| Compound | Symmetry | Method | Volume [Å³/atom] |
|---|---|---|---|
| Ag2 Cs1 P1 S4 | I$\bar{4}$2m | DFT-PBEsol | 23.3 |